Within DFT-PBEsol, Ca3Sn2PbTe6 in C2/m, No. 12 (under biaxial strain of +0.5% in the (001) plane) is found to have a lowest optical-branch frequency at the BZ center (negative for an imaginary mode) of 24.77 cm-1.
HgHfCl6 in R-3 was studied in PET-OMat-S (machine-learned potential), where its lowest optical-branch frequency at the BZ center (negative for an imaginary mode) equals 26.76 cm-1.